Simulation summary

Q: What does LAK ΔSCF on r²SCAN geometries give for an added O atom (bonded to 3 Hf at 2.07 to 2.11 Å; 3.8 Å into the monoclinic HfO2(010) from the electrode's outer plane) at interstitial O (3.8 Å into the monoclinic HfO2(010) from the electrode's outer plane) in a stack of monoclinic HfO2(010) sandwiched between Mo(110) electrodes with 5.6 additional O atoms/nm² (remark: atoms' shifts narrowly missed their lab check; one small model of the interface; includes a wider rearrangement of the stack; atoms move off their sites; the oxide's binding energies are probably too high)?
A: The core-level O 1s binding energy (from the Fermi level, calibrated to one measured line) is 530.77 eV.

Task: estimate the RPBE//r²SCAN+rVV10 result for the reaction La* + 3 CH3COOH(g) → La vacancy holding 3 H + La(CH3COO)3(g) at a top La atom (originally bonded to 6 O) on bare (0001) surface of hexagonal La2O3 (1.20 nm² cell) (remark: r2SCAN+rVV10 missed its lab check on which materials etch).
Answer: overall reaction energy per atom removed -1.79 eV

Q: What does r²SCAN ΔSCF on HSE06 geometries give for a Zr atom (bonded to 5 O at 1.98 to 2.14 Å; 2.2 Å from the defect's centre; 1.0 Å into the amorphous ZrO2 from the interface) at an O vacancy (charge +2; 0.1 Å into the amorphous Al2O3 from the interface) in a stack of a-ZrO2-coated a-Al2O3 (remark: atoms' shifts narrowly missed their lab check; one small model of the interface; includes a wider rearrangement of the stack; atoms move off their sites; the defect has rebonded away from its first site)?
A: The core-level Zr 3d binding-energy shift (relative to the mean line inside the amorphous ZrO2 without the defect) is 0.56 eV.

Task: estimate the HSE result for a Hf–vacancy defect pair (Hf(Al)–V(O)) in α-Al2O3 [R-3c, No. 167] (charge -1, spin 1, about C1 symmetry, nucleus: O with 4 Al at 1.86 to 1.96 Å, 3.44 Å from the atom with the most spin) (remark: the ground state is unsure).
Answer: isotropic ¹⁷O hyperfine coupling a -16.4 MHz, axial ¹⁷O hyperfine coupling b (A∥ = a + 2b) -1.69 MHz, quadrupole coupling eQVzz/h of ¹⁷O 2.08 MHz, field-gradient asymmetry η 0.68, net spin on the atom (in its Voronoi cell) 0.037 electrons and net s spin on the atom (in its PAW sphere) 0.003 electrons

Task: estimate the GGA-PBEsol result for intergranular diffusion of Ag along the Σ5 (210)[001] symmetrical tilt boundary in fcc Ir (remark: the same calculation in r2SCAN missed its lab check).
Answer: activation energy including any defect formation (along [001]) 3.45 eV, activation energy including any defect formation (along [1-20]) 3.56 eV, activation energy in the easiest direction minus the bulk's -0.96 eV and activation energy in the easiest direction minus the bulk's, plus the segregation energy -1.94 eV

Task: estimate the HSE result for a N–vacancy defect pair (N(P)–V(P)) in GaP (charge 0, spin 1/2, about C1 symmetry, nucleus: P with 4 Ga at 2.34 to 2.44 Å, 2.44 Å from the atom with the most spin) (remark: this charge is never the stable one).
Answer: net spin on the atom (in its Voronoi cell) 0.067 electrons, net s spin on the atom (in its PAW sphere) 0.008 electrons, net p spin on the atom (in its PAW sphere) 0.030 electrons and net d spin on the atom (in its PAW sphere) 0.002 electrons

Task: estimate the RPBE//rev-vdW-DF2 result for CO adsorbed on the Al/Co-terminated (110) surface of CoAl precovered with Al at 13.2 nm⁻² (0.91 nm² cell) (remark: the same calculation in rev-vdW-DF2 missed its lab check on clean surfaces).
Answer: adsorption energy (negative if bound) -0.65 eV and change in adsorption energy from the clean surface (positive if weaker) 1.25 eV

Task: estimate the r²SCAN+rVV10 result for the 180° domain wall on the (11-20) plane in wurtzite Al0.750Lu0.250N (the armchair inversion boundary, one random arrangement of 240 sites).
Answer: mean bond length of Al (inside a domain) 1.918 Å, mean bond length of Lu (inside a domain) 2.151 Å, mean bond length of Al (at the wall) 1.913 Å and mean bond length of Lu (at the wall) 2.156 Å

Task: estimate the r²SCAN on HSE06 geometries result for Ge on Al's site next to O on N's site in wurtzite AlN [P63mc] (charge -1, spin 1/2, about C1 symmetry, nucleus: N with 3 Al at 1.82 to 1.84 Å, 2.33 Å from the atom with the most spin) (remark: this charge is never the stable one; in a test radical the isotropic part was over 25% off the all-electron value).
Answer: isotropic ¹⁴N hyperfine coupling a 63.0 MHz and axial ¹⁴N hyperfine coupling b (A∥ = a + 2b) 5.87 MHz

Q: What does r²SCAN molecular dynamics give for one impact of a neutral 25 eV Ar atom on hydroxylated monoclinic HfO2(-111), 2.3 terminal and 2.3 bridging OH groups per square nanometre, after 4.6 OH-to-fluorine exchanges per square nanometre (incident along the normal, on a line that passes 1.81 Å from O 0.2 Å below the top and 0.91 Å from O 1.0 Å below the top, slab at 0 K) (remark: one trajectory, not a mean)?
A: The kinetic energy of the atoms that stay (at the run's end, after 245 fs) is 8.66 eV, the gain in potential energy (at the run's end, after 245 fs) is 9.46 eV and the energy carried off by the damping that stands for the surrounding solid (at the run's end, after 245 fs) is 3.69 eV.

Q: What does RPBE on rescaled r²SCAN geometries give for an O interstitial in TaSi2 [P6_222, No. 180] (under 1 bar each of H2O and H2, if no compound forms) (remark: not checked against measurements)?
A: The log10 of the solubility in O atoms per host atom (100 °C) is -37.2, the log10 of the solubility in O atoms per host atom (400 °C) is -21.5 and the log10 of the solubility in O atoms per host atom (800 °C) is -14.1.

Q: What does GGA-PBEsol give for an NbOI2-type monolayer of NbOBr2 (at +2% strain along the halogen-bridged axis with the other axis held, relaxed from a polar start) (remark: not checked against measurements)?
A: The 2D stress along the metal-oxygen chain axis (positive if tensile) is 0.11 N/m and the 2D stress along the halogen-bridged axis (positive if tensile) is 1.28 N/m.

Q: What does transition-state theory on r²SCAN+rVV10 give for the reaction SiH4(g) → SiH3* + H* (dissociative adsorption; SiH3 goes to the Ga atom and H to the Sb atom) at two bonded surface atoms (bare Ga and bare Sb) on clean GaSb (110) facet (1.58 nm² cell) (remark: this method missed its lab check on barriers)?
A: The log10 of the rate of crossing the barrier in s⁻¹ (from the gas at 1 Torr, per free site, 400 °C) is -2.6, the log10 of the rate of crossing the barrier in s⁻¹ (from the gas at 1 Torr, per free site, 550 °C) is -1.4, the log10 of the rate of crossing the barrier in s⁻¹ (from the gas at 1 Torr, per free site, 700 °C) is -0.6, the log10 of the rate constant of crossing the barrier in s⁻¹ (from the adsorbed state, 400 °C) is 4.2, the log10 of the rate constant of crossing the barrier in s⁻¹ (from the adsorbed state, 550 °C) is 5.6 and the log10 of the rate constant of crossing the barrier in s⁻¹ (from the adsorbed state, 700 °C) is 6.7.

Task: estimate the r²SCAN+rVV10//rev-vdW-DF2 result for the reaction SiH3Cl* → SiH2Cl* + H* on Ru/Si-terminated CsCl-type RuSi(110) with 3.1 PF3 per nm² preadsorbed (0.97 nm² cell) (remark: not checked against measurements; it may split as it lands).
Answer: reaction energy (each species adsorbed separately) -0.22 eV

Q: What does LAK on r²SCAN geometries give for an O atom (bonded to 4 In at 2.13 to 2.32 Å) in amorphous In2O3 (defect-free, quenched sample 5) (remark: such values missed their lab check; a learned potential made the glass)?
A: The quadrupole coupling C_Q of ¹⁷O is -2.39 MHz.

Task: estimate the PBEsol on HSE06 geometries result for a Cl–vacancy defect pair (Cl(O)–V(O)) in monoclinic ZrO2 (charge 0, spin 1/2, on the O site with 3 Zr at a mean 2.09 Å and the O site with 3 Zr at a mean 2.09 Å, about C1 symmetry, nucleus: Zr with 6 O at 2.03 to 2.32 Å and 1 Cl at 2.47 Å, 4.59 Å from the atom with the most spin).
Answer: net spin on the atom (in its Voronoi cell) 0.008 electrons

Q: What does HISS give for near-interface Al_Hf in an a-HfO2/a-Al2O3 stack (1.1 Å into the amorphous HfO2 from interface 2, at a site bonded to 6 O) (remark: one site in one model; a metastable level in HSE06; the same calculation in HSE06 missed its lab check)?
A: The transition level above valence band of amorphous HfO2 (0/-1) is 1.52 eV.

Q: What does r²SCAN on r²SCAN+rVV10 geometries give for a C atom (in a molecule with no bond to the surface; bonded to 2 O and C) of intact adsorbed EtCOOH on α-cristobalite SiO2(101) with 2.4 OSiMe3 and 2.4 OH per nm² (coverage 0.61 per nm²) (remark: one of several forms of this termination; at best metastable, as a reacted form is lower)?
A: The Bader charge of C (ground state) is 1.61 e.

Task: estimate the r²SCAN on HSE06 geometries result for an Au dopant on a Sn site in rutile SnO2 (charge 0, spin 1/2, about C2h symmetry, nucleus: Sn with 6 O at 2.05 to 2.07 Å, 5.73 Å from the atom with the most spin, mean of 4 alike).
Answer: net spin on the atom (in its Voronoi cell) 0.000 electrons

Q: What does r²SCAN on PBEsol geometries give for O atoms randomly occupying interstitial sites in Ni2Al3 [P-3m1, No. 164] (3.0 per 100 lattice sites, begun near sites of Ni, with those atoms pushed between the sites instead) (remark: not fully relaxed)?
A: The density of states at the Fermi level is 0.28 states/(eV atom).

Q: What does PBEsol + dilute-defect thermodynamics give for an additional atom of tantalum in Al3Ta [I4/mmm, No. 139] (having taken the site of one Al, which it pushed off, D022 structure) (remark: not checked against measurements; a host atom left its site as it relaxed; may not be converged with the cell's size)?
A: The effective formation energy at low temperature (stoichiometric crystal) is 5.33 eV.

Q: What does RPBE//r²SCAN+rVV10 give for the ligand transfer F* + BCl3 → Cl* + BFCl2, which hands Cl to a top La atom (originally bonded to 9 F; already with 1 Cl in place of as many F) on LaF3 surface with (0001) orientation (1.33 nm² cell) (remark: not checked against measurements)?
A: The adsorption energy before reaction (negative if bound) is -0.05 eV.

Q: What does rev-vdW-DF2 give for Cp adsorbed on Si-terminated MnP-type RhSi(011) (axes b < a < c) precovered with 12.6 Si per nm² (1.58 nm² cell) (remark: the search may have missed a lower arrangement of the layer)?
A: The net Bader charge on the adsorbate is -1.74 e, the work function change on adsorption is -0.27 eV and the highest harmonic wavenumber of the adsorbate is 3107 cm-1.

Q: What does r²SCAN-D4/SMD//B3LYP-D4 give for cleavage of the gallium-nitrogen (Ga-N) bond of the GaN model cluster GaCl2(H2O)-NHGa(OH)2(H2O) by H2O2 in water, the O-O bond of H2O2 remaining whole (3 further explicit waters, etchant at 1 mol/L, a path on which the metal first binds the new group) (remark: this method missed its lab check; includes the metal's uptake of water; the metal may hold too few waters; forms with a further bridge, which can be much lower, were left out)?
A: The Gibbs energy of the reactant complex relative to the separated reactants (25 °C) is -5.0 kJ/mol, the Gibbs energy of the first transition state relative to the separated reactants (Ga-O forms and H transfer, 25 °C) is 11.1 kJ/mol, the Gibbs energy of the intermediate relative to the separated reactants (with the bond whole and a new group other than water on the metal, 25 °C) is -9.3 kJ/mol, the Gibbs energy of the second transition state relative to the separated reactants (Ga-N breaks, 25 °C) is 57.0 kJ/mol and the Gibbs energy of the product complex relative to the separated reactants (25 °C) is -17.9 kJ/mol.

Task: estimate the PBEsol ΔSCF on r²SCAN+rVV10 geometries result for a C atom (bonded to H, N and 2 C; one of 2 alike) of intact adsorbed SiH3(NiPr2) on pristine (101) facet of anatase TiO2 (coverage 0.86 per nm²) (remark: its lab check passed, but had no case like this).
Answer: core-level C 1s binding energy (from the vacuum level of the adsorbate-free surface, calibrated to one measured line) 291.11 eV

Q: What does rev-vdW-DF2//r²SCAN+rVV10 give for the reaction AsHC(CH3)3* → AsH2* + CH2C(CH3)2(g) (β-hydride elimination; the group's β H atom goes to the As atom that bore the alkyl) at the two atoms of one dimer (Si-AsHC(CH3)3 and Si-H) on otherwise hydrogen-covered silicon (001)-(2×1) surface (2.36 nm² cell) (remark: not checked against measurements)?
A: The reaction energy (to the separated products) is 1.05 eV, the reaction energy (to the adsorbed products, before desorption) is 0.85 eV and the desorption energy of the gaseous product is 0.20 eV.

Task: estimate the optB88-vdW on rev-vdW-DF2 geometries result for an ordered monolayer of the carboxylic acid C8H8O2 (R-COOH → RCOO* + ½ H2, R = benzyl) on bare TiN(100) surface (remark: this kind of calculation missed its lab check).
Answer: packing density with the lowest energy per molecule (out of 3.2, 3.74 and 4.48) 3.20 molecules/nm²

Q: What does r²SCAN give for an O atom (bonded to 2 Ga and 1 Zn; 2.90 Å from the defect) at an O vacancy holding one H (charge +1; as H on metal; the missing O was bonded to 3 Ga; nearest metals Ga at 1.6 Å, Ga at 2.2 Å, Ga at 2.7 Å, Zn at 3.2 Å and Ga at 3.5 Å) in Ga-Zn-O in the amorphous phase (Ga:Zn at. ratio 2:1) (remark: such values missed their lab check; a learned potential made the glass)?
A: The quadrupole coupling C_Q of ¹⁷O is 4.42 MHz and the field-gradient asymmetry η is 0.19.

Task: estimate the r²SCAN result for Ru substituting for Ni at the coincidence interface of Si-terminated NiSi2(111) with O-terminated α-quartz SiO2(0001) (most stable site, one solute atom per 0.88 nm², matched at 7:4 surface cells, rotated by 19.1°, SiO2 strained by 2.4% and 2.4%) (remark: an idealized interface, with no sites tried inside the SiO2; the partner has distorted).
Answer: shortest Ru-Si distance from the solute 2.28 Å, shortest Ru-Ni distance from the solute 2.61 Å, Bader charge of the Ru solute -0.91 e and Voronoi volume of the Ru solute 13.5 Å³

Q: What does r²SCAN give for an O atom (bonded to 3 In and 1 Ga; 2.53 Å from the defect) at an O vacancy holding one H (charge -1; as H on metal; the missing O was bonded to 2 In and 2 Ga; nearest metals Ga at 1.6 Å, In at 2.1 Å, Ga at 2.2 Å, In at 2.8 Å and Zn at 3.4 Å) in amorphous multicomponent oxide with In, Ga and Zn cations in a mole ratio of 3:2:1 (remark: such values missed their lab check; a learned potential made the glass; it may ionize in a larger cell; metals trap two of the electrons, and in HSE06 such forms are almost never as stable as charge +1)?
A: The quadrupole coupling C_Q of ¹⁷O is 2.44 MHz and the field-gradient asymmetry η is 0.38.

Task: estimate the HSE result for a Ge vacancy near the interface of Al2O3 on Ge(001) (3.3 Å into the Ge from interface 1, the upper (001) face of Ge against Al2O3, at a site bonded to 4 Ge) (remark: one site in one model; its rebonding leaves an atom further out short of a bond; this method missed its lab check).
Answer: isotropic Ge-73 hyperfine coupling of the atom with the most spin (charge state +1) -125.9 MHz

Task: estimate the LAK on r²SCAN+rVV10 geometries result for HfS2 (P-3m1) with P on 5.56% of the S sites (1.7×10²¹ cm⁻³) (bulk layered crystal, periodic array of neutral dopants, at the undoped r2SCAN+rVV10 lattice, no spin-orbit coupling) (remark: not checked against measurements).
Answer: Fermi level below the valence band edge (undoped host with as many holes in rigid bands) 0.277 eV and density of states at the Fermi level (undoped host with as many holes in rigid bands) 1e+22 per eV per cm³